DFT results

Calculations on the gas-phase reaction Zr(vinyl)(NMe2)3 → Zr(NMe2)3 + vinyl with PBE0-D3(BJ) yield a Zr-C bond length to the leaving ligand in the reactant of 2.258 Å, a total Wiberg-Mayer bond order to the leaving ligand of 0.75, a relaxed force constant of the dissociating bond of 172 N/m, a Bader charge of the leaving ligand in the reactant of -0.63 e and an electronic bond dissociation energy without fragment relaxation of 384 kJ mol⁻¹.
With RPBE, we obtain for a zinc atom occupying a cobalt lattice site in CoSi (P2<sub>1</sub>3) (remark: not checked against measurements) a relative formation energy of Zn (most stable site = 0) under extreme Co-rich conditions, at which a native defect forms at no energy cost of 2.89 eV, a relative formation energy of Zn (most stable site = 0) under extreme Si-rich conditions, at which a native defect forms at no energy cost of 0.00 eV and a formation energy above that of the most favorable Zn site, for chemical potentials at the middle of their allowed range of 1.16 eV.
Calculations on Al (Fm-3m) ([111] tensile test at a constant confining pressure of 8 GPa, other stresses relaxed, stress and strain measured from the hydrostatically compressed state) with r²SCAN (remark: past the first instability in r2SCAN) yield a volumetric strain at a tensile strain of 20% of 12.8 %, a volumetric strain at a tensile strain of 22.5% of 14.6 %, a volumetric strain at a tensile strain of 25% of 16.5 %, a volumetric strain at a tensile strain of 27.5% of 18.4 %, a volumetric strain at a tensile strain of 30% of 20.4 % and a volumetric strain at a tensile strain of 32.5% of 22.3 %.
Calculations on interstitial boron in 3C-SiC with G0W0 from r2SCAN + r2SCAN relaxation energies (remark: a lower state may be missing; not converged with the cell's size; not checked against measurements) yield a charge-state transition level (+2/+1) referenced to the VBM of 1.73 eV.
With RPBE//r2SCAN+rVV10, we obtain for the reaction Al* + 3 F* + 3 Ga(NMe2)3(g) → Al vacancy + Al(NMe2)3(g) + 3 GaF(NMe2)2(g) at a top Al atom (originally bonded to 3 F and 3 O) on fluorinated alpha-Al<sub>2</sub>O<sub>3</sub>(0001), 10.2 F/nm² (on a reconstructed surface, cell area 1.37 nm²) (remark: r2SCAN+rVV10 missed its lab check on which materials etch; the starting site has a lower form; the surface has many rebuilt forms, and lower ones may exist) an overall ΔE per removed atom of 3.50 eV.
Calculations on YCu<sub>2</sub>Ge<sub>2</sub> (I4/mmm) (r2SCAN lattice parameters and atomic positions) with r2SCAN+SOC yield an a-axis ρ₀λ figure of merit in the constant-mean-free-path approximation of 18.5 ×10⁻¹⁶ Ω m², a resistivity–mean free path product for transport along c, constant-λ approximation of 16.9 ×10⁻¹⁶ Ω m² and a ρλ (constant λ, from direction-averaged σ) of 17.9 ×10⁻¹⁶ Ω m².
With PBE0-D3(BJ)//ωB97X-D3(BJ), we obtain for an intermediate of the gas-phase ligand exchange NbI5 + AlH(CH3)2 → NbHI4 + Al(CH3)2I (singlet, with both the old and the new bonds) (remark: not checked against measurements) a H − H(separated reactants) at 298 K of -143.9 kJ mol⁻¹.
Calculations on the reaction HfCl4 → HfCl3* + Cl* at a full inhibitor layer of aniline (bound by aniline → C6H6N* + ½ H2; 2.6 per nm²), less one molecule per cell, on bare Mo(110) surface (1.54 nm² surface unit cell, gas-phase pressure of 10 Pa) with transition-state theory on optB88-vdW//r2SCAN+rVV10 (remark: not checked against measurements; with estimated vibrations) yield an Arrhenius activation energy of the reaction from the adsorbed state at 250 °C of 0.30 eV, a log10 of the surface reaction rate constant relative to the adsorbed state, k in s⁻¹, T = 250 °C of 10.2, a log10 of the rate constant of the reverse reaction in s⁻¹ at 250 °C of 11.2 and a log10 of the site-normalized forward reaction rate in s⁻¹ at 250 °C, treating the reaction as irreversible of 4.1.
With ωB97M-V//r2SCAN+rVV10, we obtain for the reaction O-H* + O-ZrCl3* → (O)2ZrCl2* + HCl (later ligand exchange; following O-H* + ZrCl4 → O-ZrCl3* + HCl; the grafted Zr is bonded to one O and one OH of the surface) on amorphous InGaZnO4 with 6.9 OH per nm² (1.16 nm² cell) (remark: r2SCAN+rVV10 missed its lab check on barriers; a higher saddle may lie on the way; a lower path may exist; no saddle was found; one patch of a glass that a learned potential made) an activation barrier of 1.43 eV.
With r²SCAN, we obtain for NiAl (Pm-3m) ([100] tensile test at a constant confining pressure of 4 GPa, other stresses relaxed, stress and strain measured from the hydrostatically compressed state) (remark: past the first instability in r2SCAN) a [010] lateral strain at a longitudinal tensile strain of 55% of -11.7 %, a [010] lateral strain at a longitudinal tensile strain of 57.5% of -11.8 %, a [010] lateral strain at a longitudinal tensile strain of 60% of -11.9 %, a [010] lateral strain at a longitudinal tensile strain of 62.5% of -12.0 %, a [010] lateral strain at a longitudinal tensile strain of 65% of -12.1 % and a [010] lateral strain at a longitudinal tensile strain of 67.5% of -12.2 %.
With r2SCAN+rVV10, we obtain for the reaction O-Mo(NMe2)3* → O-Mo(NMe2)(NMeCH2)* + HNMe2 (hydrogen transfer between ligands; following O-H* + Mo(NMe2)4 → O-Mo(NMe2)3* + HNMe2; the grafted Mo is bonded to one O of the surface) on SiO<sub>2</sub>(101) surface (α-cristobalite) bearing 4.9 OH/nm² as single silanols (1.63 nm² surface cell) (remark: not checked against measurements; a spin crossing wasn't calculated) an activation barrier of 1.50 eV, a ΔE‡_rev (adsorbed products) of 0.95 eV and a ΔE‡_overall, largest rise from any state to a subsequent one, desorption step included of 1.50 eV.
With HSE06, we obtain for a calcium atom occupying a gallium lattice site in wurtzite GaN (lowest formation energy configuration for each q) (remark: not checked against measurements) a formation energy change ΔE<sub>form</sub> at the VBM for defect charge -1 and a -1.5% hydrostatic change in cell volume of 211 meV, a formation energy change ΔE<sub>form</sub> at the VBM for defect charge -1 and a +1.5% hydrostatic change in cell volume of -208 meV, a formation energy at -2% (001) biaxial strain relative to the unstrained crystal, charge state -1, Fermi level at the valence band maximum of 409 meV, a formation energy at +2% (001) biaxial strain relative to the unstrained crystal, charge state -1, Fermi level at the valence band maximum of -590 meV, a change in defect formation energy at -1% strain under uniaxial stress along [100] for charge state -1, most favorable orientation, Fermi level at the VBM of 34 meV and a change in defect formation energy at +1% strain under uniaxial stress along [100] for charge state -1, most favorable orientation, Fermi level at the VBM of -113 meV.
Calculations on the reaction O-H* + MoCp2H2 → O-MoH(C5H5)2* + H2 (MoCp2H2 = bis(cyclopentadienyl)dihydridomolybdenum) on amorphous TiO<sub>2</sub> with 4.1 OH per 100 Å² of surface (1.46 nm² surface unit cell, gas-phase pressure of 10 Pa) with transition-state theory on rev-vdW-DF2//r2SCAN+rVV10 (remark: not checked against measurements; one patch of a glass that a learned potential made) yield a log10 of the rate coefficient for desorption of the gaseous product in s⁻¹ at 250 °C of 12.6.
Calculations on the gas-phase reaction SnBr4 + H2O → SnBr3(OH) + HBr with PBE0-D3(BJ) (remark: not checked against measurements) yield a reaction enthalpy change, ΔH<sub>rxn</sub> (298 K) of 77.9 kJ mol⁻¹ and an entropy of reaction at 298 K and 1 bar of 33 J/(mol K).
With HSE06, we obtain for Bi on Hf's site in HfO2 (Pca21) a nearest-neighbour Bi–O distance, charge state +1 of 2.04 Å, a magnitude of the Bi displacement from its lattice site for defect charge +1 of 0.04 Å, a nearest-neighbour Bi–O distance, charge state -1 of 2.16 Å and a magnitude of the Bi displacement from its lattice site for defect charge -1 of 0.10 Å.
Calculations on Si(ads) on the Fe<sub>2</sub>P-type Pd<sub>2</sub>Si(11-21) surface (Pd/Si termination) (surface atoms displaced to the lowest-energy structure found in the as-cut cell) with r²SCAN (remark: not checked against measurements; the crystal distorts easily, so it may depend on the cell) yield an effective formation energy (stoichiometric bulk reference, 300 °C) of 0.70 eV.
With PBEsol, we obtain for Y<sub>3</sub>Ir (Pnma) (r²SCAN meta-GGA geometry, axes labelled b, a, c from longest to shortest) a G/A (ballistic) across (001) of 0.227 ×10¹⁵ S/m², a G/A (ballistic) across (100) of 0.227 ×10¹⁵ S/m², a G/A (ballistic) across (010) of 0.232 ×10¹⁵ S/m², a G/A (ballistic) across (110) of 0.229 ×10¹⁵ S/m², a G/A (ballistic) across (101) of 0.222 ×10¹⁵ S/m² and a G/A (ballistic) across (011) of 0.231 ×10¹⁵ S/m².
With PBE0-D3(BJ), we obtain for the gas-phase reaction Cr(Me-amd)3 + H2O → Cr(OH)(Me-amd)2 + HMe-amd (Me-amd: N,N'-dimethylacetamidinato) (remark: not checked against measurements; the saddle lies below the separated products; a lower saddle may have been missed; the barrier from the reactants' complex may be much higher) an enthalpy of activation at 298 K (one step, relative to separated reactants) of 21.5 kJ mol⁻¹ and a ΔS<sub>act</sub> at 298 K, 1 bar (one step, reactants at infinite separation) of -189 J/(mol K).
Calculations on the gas-phase dissociation SiCl3(OiPr) → SiCl2(OiPr) + Cl with B2GP-PLYP-D3(BJ)//ωB97X-D3(BJ) (remark: not checked against measurements) yield an energy required to break the bond at T = 0 K of 4.75 eV.
Calculations on AA-stacked bilayer 1T-PtS<sub>2</sub> (bottom-up stacking notation, uppercase anions) with rev-vdW-DF2 (remark: not checked against measurements; sensitive to the choice of valence shells) yield an interlayer spacing d (between the facing atomic planes) of 2.529 Å.
With ωB97M-V with measured sublimation enthalpies and rev-vdW-DF2's formation energy of the solid, we obtain for the reaction TiBr4(g) + 10/3 SiH3CH3(g) → TiSi2(s) + 4/3 SiBr3CH3(g) + 4 H2(g) + 2 CH4(g) (remark: this method missed its lab check) a 298 K reaction enthalpy of -2.05 eV.
Calculations on monoclinic (P21/c) ZrO2 with Ni on 3.12% of the cation sites and compensating vacancies on 1.56% of the O sites (stress-free, one quasi-random Zr31NiO63 cell) with PBEsol (remark: not checked against measurements) yield a calculated band gap (counting any defect levels) of 1.04 eV.
Calculations on LuRu<sub>2</sub>Si<sub>2</sub> (I4/mmm) (r2SCAN lattice parameters and atomic positions) with r2SCAN+SOC yield a ⟨v<sub>F</sub>⟩ of 5.82 ×10⁵ m/s.
Calculations on N diffusion into the Al-terminated RuAl(100) surface (1.4 N atoms/nm², from the lowest-energy site within 2.15 Å below the surface to the lowest-energy site at a depth of 2.15–4.3 Å) with BEEF-vdW + harmonic transition-state theory on rescaled rev-vdW-DF2 geometries and vibrations (remark: not checked against measurements) yield a rate constant at 200 °C expressed as log₁₀(k/s⁻¹) of -5.1, a rate constant at 300 °C expressed as log₁₀(k/s⁻¹) of -1.9 and a rate constant at 400 °C expressed as log₁₀(k/s⁻¹) of 0.4.